Formula, Space group, Method, Remark, Result
Ti7TaFe8, Pm-3m, DFT-r2SCAN, the magnetic order is undecided, net magnetization 0.07 μ_B/atom
ilmenite-type manganese metagermanate, "R-3, #148", derived from the RPA on the spins' coupling (on r2SCAN+U's orbitals), -, energy gain of the best antiparallel spin arrangement over parallel alignment in the random phase approximation 38 meV per magnetic atom
AlMnSi2, "Cmc21, #36", DFT-r2SCAN, -, net magnetization 0.00 μ_B/atom
Ti3O4, "P42/mnm, #136", r2SCAN+U, -, ΔE_f -2.94 eV/atom
W4RbO12, "Im-3m, #229", DFT-r2SCAN, -, elastic shear modulus 144.2 GPa; modulus of elasticity 362 GPa
IrTh3H4O4, "P4/mmm, #123", r2SCAN+rVV10, -, bulk modulus K 173 GPa
Pt7Ni9, "R-3m, #166", DFT-r2SCAN, -, net magnetization 0.59 μ_B/atom
CrNdOTe, "P4/nmm, #129", DFT-r2SCAN, 4f moments left out, maximum local magnetic moment 3.80 μB; magnetization 0.00 T; energy by which FM order is favored over the best competing order -454 meV per magnetic atom